DFT results

## hafnia, O primary knock-on atom (PKA), monoclinic baddeleyite structure, axes a < b < c, β = 99°, bonded to 4 Hf, 192-atom cell at 0 K, kicked along [-0.2 -0.29 -1], 33° from pointing at a bonded neighbour, on a line that passes 0.9 Å from the O atom 2.5 Å ahead, one trajectory after a recoil of 42.8 eV
r2SCAN molecular dynamics results
PKA displacement at t = 2.48 fs: 0.56 Å
PKA displacement at t = 3.98 fs: 0.88 Å
PKA displacement at t = 5.54 fs: 1.18 Å
PKA displacement at t = 8.54 fs: 1.64 Å
PKA displacement at t = 12.63 fs: 2.16 Å
PKA displacement at t = 18.89 fs: 2.79 Å